wurtzite GaN (P63mc), Cd on Ga's site next to interstitial Li, charge +1, spin 1/2, about Cs symmetry, nucleus: Ga with 4 N at 1.94 to 1.95 Å, 3.49 Å from the atom with the most spin | PBEsol on HSE06 geometries | nuclear quadrupole coupling constant (NQCC) of gallium-69 -1.04 MHz | site spin magnetisation (Voronoi-cell integration) -0.001 electrons